Computed values

Within harmonic transition-state theory on rev-vdW-DF2, the reaction COH* → CO* + H* on Al/Sc-terminated Al3Sc(111) (remark: this method missed its lab check on barriers) is found to have a log₁₀ of the forward rate constant k<sub>f</sub> (s⁻¹) at 200 °C of 8.8, a log₁₀ of the forward rate constant k<sub>f</sub> (s⁻¹) at 300 °C of 9.6, a log₁₀ of the forward rate constant k<sub>f</sub> (s⁻¹) at 400 °C of 10.1 and a log10 k<sub>b</sub> (s⁻¹ per site, unit coverages) at 300 °C of -1.6.
CCCCC(a) → CCCC(a) + C(a), Al<sub>3</sub>Ti(110), Al termination was studied in harmonic transition-state theory on r2SCAN+rVV10//rev-vdW-DF2 (remark: the same calculation in rev-vdW-DF2 missed its lab check on barriers), where its log₁₀ of the forward rate constant k<sub>f</sub> (s⁻¹) at 200 °C equals 0.9, its log₁₀ of the forward rate constant k<sub>f</sub> (s⁻¹) at 300 °C equals 3.0, its log₁₀ of the forward rate constant k<sub>f</sub> (s⁻¹) at 400 °C equals 4.6 and its log10 k<sub>b</sub> (s⁻¹ per site, unit coverages) at 300 °C equals 9.6.
MoCl<sub>5</sub>* dissociation to MoCl<sub>4</sub>* + Cl* on CH<sub>3</sub>/Mo(110) with 3.6 CH<sub>3</sub> species/nm² (periodic surface cell of 1.12 square nanometres) was studied in harmonic transition-state theory on r2SCAN+rVV10//rev-vdW-DF2 (remark: the same calculation in rev-vdW-DF2 missed its lab check on clean surfaces' barriers; a bond is so stretched that an adsorbate may be little more than its pieces; an adsorbed state may be short-lived; it may split as it lands; the saddle has no imaginary mode on a rigid slab; the layer rearranges into a higher form than its reference, and a lower one may exist; may be too fast, as any rise to the separated fragments isn't counted), where its log₁₀ of the forward rate constant k<sub>f</sub> (s⁻¹) at 200 °C equals 10.6, its log₁₀ of the forward rate constant k<sub>f</sub> (s⁻¹) at 300 °C equals 10.9 and its log₁₀ of the forward rate constant k<sub>f</sub> (s⁻¹) at 400 °C equals 11.2.
the surface reaction NH<sub>2</sub>(a) → NH(a) + H(a) on Rh(111) at a pre-existing NH coverage of 6.0 nm⁻² (periodic surface cell of 1.01 square nanometres) was studied in harmonic transition-state theory on r2SCAN+rVV10//rev-vdW-DF2 (remark: the same calculation in rev-vdW-DF2 missed its lab check on clean surfaces' barriers; the slab's lower magnetic state isn't used), where its log₁₀ of the forward rate constant k<sub>f</sub> (s⁻¹) at 200 °C equals 1.0, its log₁₀ of the forward rate constant k<sub>f</sub> (s⁻¹) at 300 °C equals 3.2, its log₁₀ of the forward rate constant k<sub>f</sub> (s⁻¹) at 400 °C equals 4.7 and its log10 k<sub>b</sub> (s⁻¹ per site, unit coverages) at 300 °C equals 2.0.
Within harmonic transition-state theory on rev-vdW-DF2, the reaction Ru(dmpd)* + O* → Ru* + CH3C(CH2)CHC(CH3)CH2O* on Ru(0001) (dmpd: 2,4-dimethylpentadienyl) (remark: this method missed its lab check on barriers; the saddle is only one stage's, and another may be higher; DFT didn't follow the whole path; the saddle is mainly another motion than the bond's breaking) is found to have a log10 k<sub>fwd</sub> (s⁻¹ per site, unit coverages) at 200 °C of -12.9, a log10 k<sub>fwd</sub> (s⁻¹ per site, unit coverages) at 300 °C of -8.5, a log10 k<sub>fwd</sub> (s⁻¹ per site, unit coverages) at 400 °C of -5.4 and a log10 k<sub>b</sub> (s⁻¹ per site, unit coverages) at 300 °C of -0.5.
Within harmonic transition-state theory on RPBE//rev-vdW-DF2, the reaction SiH2OCH(CH2N(CH3)2)(CH3)* → SiHOCH(CH2N(CH3)2)(CH3)* + H* on Si-terminated NiSi2(111) is found to have a log₁₀ of the forward rate constant k<sub>f</sub> (s⁻¹) at 200 °C of 4.7, a log₁₀ of the forward rate constant k<sub>f</sub> (s⁻¹) at 300 °C of 6.2, a log₁₀ of the forward rate constant k<sub>f</sub> (s⁻¹) at 400 °C of 7.3 and a log10 k<sub>b</sub> (s⁻¹ per site, unit coverages) at 300 °C of 8.0.
the reaction HN(CH3)2* → N(CH3)2* + H* on Si/Ti-terminated C54-TiSi2(131) (axes a < b < c) was studied in harmonic transition-state theory on r2SCAN+rVV10//rev-vdW-DF2 (remark: the same calculation in rev-vdW-DF2 missed its lab check on barriers), where its log₁₀ of the forward rate constant k<sub>f</sub> (s⁻¹) at 200 °C equals 4.4, its log₁₀ of the forward rate constant k<sub>f</sub> (s⁻¹) at 300 °C equals 5.9, its log₁₀ of the forward rate constant k<sub>f</sub> (s⁻¹) at 400 °C equals 7.0, its log10 k<sub>b</sub> (s⁻¹ per site, unit coverages) at 300 °C equals 6.9 and its base-10 logarithm of the reactive sticking coefficient at 300 °C equals 0.0.
Within harmonic transition-state theory on r2SCAN+rVV10//rev-vdW-DF2, the reaction CH3C(C)O* → CH3CO* + C* on Ir(111) (remark: the same calculation in rev-vdW-DF2 missed its lab check on barriers) is found to have a log₁₀ of the forward rate constant k<sub>f</sub> (s⁻¹) at 200 °C of 6.3, a log₁₀ of the forward rate constant k<sub>f</sub> (s⁻¹) at 300 °C of 7.2, a log₁₀ of the forward rate constant k<sub>f</sub> (s⁻¹) at 400 °C of 7.8 and a log10 k<sub>b</sub> (s⁻¹ per site, unit coverages) at 300 °C of 4.6.
the reaction cyclo[C(O)CH2CHCHCHCHCHCH]* → cyclo[C(O)CHCHCHCHCHCHCH]* + H* on Cu(111) was studied in harmonic transition-state theory on RPBE//rev-vdW-DF2 (remark: the reactant is unbound in this method, so this means little), where its log₁₀ of the forward rate constant k<sub>f</sub> (s⁻¹) at 200 °C equals 3.9, its log₁₀ of the forward rate constant k<sub>f</sub> (s⁻¹) at 300 °C equals 5.6 and its log₁₀ of the forward rate constant k<sub>f</sub> (s⁻¹) at 400 °C equals 6.8.
the dissociation step *CHNH<sub>2</sub> → *NH<sub>2</sub> + *CH on the Al-terminated (001) facet of theta-phase CuAl<sub>2</sub> was studied in harmonic transition-state theory on r2SCAN+rVV10//rev-vdW-DF2 (remark: the same calculation in rev-vdW-DF2 missed its lab check on barriers), where its log₁₀ of the forward rate constant k<sub>f</sub> (s⁻¹) at 200 °C equals 1.8, its log₁₀ of the forward rate constant k<sub>f</sub> (s⁻¹) at 300 °C equals 4.0, its log₁₀ of the forward rate constant k<sub>f</sub> (s⁻¹) at 400 °C equals 5.5 and its log10 k<sub>b</sub> (s⁻¹ per site, unit coverages) at 300 °C equals -5.6.
the fragmentation of a C6 chain adsorbed on Si-terminated NbSi<sub>2</sub>(10-12) into 2 surface-bound CCC species (chain-C6: a chain of bare carbon atoms) was studied in harmonic transition-state theory on optB88-vdW//rev-vdW-DF2 (remark: the same calculation in rev-vdW-DF2 missed its lab check on barriers; the surface itself rearranges), where its log₁₀ of the forward rate constant k<sub>f</sub> (s⁻¹) at 200 °C equals -2.5, its log₁₀ of the forward rate constant k<sub>f</sub> (s⁻¹) at 300 °C equals 0.5, its log₁₀ of the forward rate constant k<sub>f</sub> (s⁻¹) at 400 °C equals 2.6 and its log10 k<sub>b</sub> (s⁻¹ per site, unit coverages) at 300 °C equals -5.2.
Within harmonic transition-state theory on RPBE//rev-vdW-DF2, the elementary step SiHF<sub>3</sub>* + * → SiF<sub>3</sub>* + H* on TaSi<sub>2</sub>(10-12) with Si termination (remark: no saddle, as the path falls straight to the products) is found to have a log₁₀ of the forward rate constant k<sub>f</sub> (s⁻¹) at 200 °C of 8.4, a log₁₀ of the forward rate constant k<sub>f</sub> (s⁻¹) at 300 °C of 9.0, a log₁₀ of the forward rate constant k<sub>f</sub> (s⁻¹) at 400 °C of 9.4, a log10 k<sub>b</sub> (s⁻¹ per site, unit coverages) at 300 °C of 6.4 and a base-10 logarithm of the reactive sticking coefficient at 300 °C of -7.1.
Rh(CH<sub>2</sub>CHCH<sub>2</sub>)(CO)(ads) → Rh(CH<sub>2</sub>CHCH<sub>2</sub>)(ads) + CO(ads) on mixed-terminated (Al/Rh) RhAl(110) was studied in harmonic transition-state theory on optB88-vdW//rev-vdW-DF2 (remark: the same calculation in rev-vdW-DF2 missed its lab check on barriers), where its log₁₀ of the forward rate constant k<sub>f</sub> (s⁻¹) at 200 °C equals 4.8, its log₁₀ of the forward rate constant k<sub>f</sub> (s⁻¹) at 300 °C equals 6.2, its log₁₀ of the forward rate constant k<sub>f</sub> (s⁻¹) at 400 °C equals 7.1 and its log10 k<sub>b</sub> (s⁻¹ per site, unit coverages) at 300 °C equals 8.8.
the reaction Ti(CH3)Cl3* + H* → TiCl3* + CH4* on N/Ti-terminated TiN(100) was studied in harmonic transition-state theory on r2SCAN+rVV10//rev-vdW-DF2 (remark: the same calculation in rev-vdW-DF2 missed its lab check on barriers), where its log10 k<sub>fwd</sub> (s⁻¹ per site, unit coverages) at 200 °C equals 6.2, its log10 k<sub>fwd</sub> (s⁻¹ per site, unit coverages) at 300 °C equals 7.4, its log10 k<sub>fwd</sub> (s⁻¹ per site, unit coverages) at 400 °C equals 8.2 and its log10 k<sub>b</sub> (s⁻¹ per site, unit coverages) at 300 °C equals 6.9.
Within harmonic transition-state theory on optB88-vdW//rev-vdW-DF2, scission of chemisorbed Co(CH<sub>2</sub>CHCH<sub>2</sub>) into adsorbed Co and adsorbed CH<sub>2</sub>CHCH<sub>2</sub> on Si-terminated CoSi<sub>2</sub>(111) (remark: the same calculation in rev-vdW-DF2 missed its lab check on barriers) is found to have a log₁₀ of the forward rate constant k<sub>f</sub> (s⁻¹) at 200 °C of 4.0, a log₁₀ of the forward rate constant k<sub>f</sub> (s⁻¹) at 300 °C of 5.6, a log₁₀ of the forward rate constant k<sub>f</sub> (s⁻¹) at 400 °C of 6.7 and a log10 k<sub>b</sub> (s⁻¹ per site, unit coverages) at 300 °C of 11.5.
Al/Ir-terminated IrAl(110): AlH<sub>2</sub>(N(CH<sub>3</sub>)<sub>3</sub>)* -> AlH<sub>2</sub>* + N(CH<sub>3</sub>)<sub>3</sub>* was studied in harmonic transition-state theory on optB88-vdW//rev-vdW-DF2 (remark: the same calculation in rev-vdW-DF2 missed its lab check on barriers; a bond is so stretched that an adsorbate may be little more than its pieces; only an estimate, as no saddle converged), where its log₁₀ of the forward rate constant k<sub>f</sub> (s⁻¹) at 200 °C equals 5.4, its log₁₀ of the forward rate constant k<sub>f</sub> (s⁻¹) at 300 °C equals 6.9, its log₁₀ of the forward rate constant k<sub>f</sub> (s⁻¹) at 400 °C equals 8.0 and its log10 k<sub>b</sub> (s⁻¹ per site, unit coverages) at 300 °C equals 7.8.